1. B2 CuPd [Pm-3m]: DFT (PBEsol) density of states N(E) averaged over approximately EF ± 0.4 eV 1.117 states/eV per atom